Simulation summary

Q: What does PBEsol on HSE06 geometries give for a Fe atom occupying a Ti lattice site (Fe_Ti) in rutile titanium dioxide in P42/mnm, tetragonal (charge +2, spin 2, about Cs symmetry, nucleus: Ti with 6 O at 1.86 to 2.08 Å, 2.98 Å from the atom with the most spin) (remark: hardly checked against measurements for such a metal)?
A: The isotropic ⁴⁷Ti hyperfine coupling a is -2.48 MHz and the axial ⁴⁷Ti hyperfine coupling b (A∥ = a + 2b) is -0.57 MHz.